* Zn₄PtRh₄Ge in R3̄m: r2SCAN meta-GGA G 84 GPa, E 221 GPa